thermal ALD of Pt on Pt(111) from Pt(CH2CHCH2)2, then O3, then H2, doses: 10 Pa for 2 s then 100 Pa for 10 s then 100 Pa for 10 s, with 5 s purges by a mean-field microkinetic model on r2SCAN+rVV10//rev-vdW-DF2 (worse than guessing on published processes) (remark: this model missed its lab check; the precursor already loosens a ligand as it lands; the model has no sink for the precursor's carbon, so any that stays limits growth; unlimited, CVD-like growth from an endless supply of gas, with solid C favoured) -> net areal density of Pt atoms added per cycle at 100 °C 16 atoms/nm², net areal density of Pt atoms added per cycle at 200 °C 6100 atoms/nm²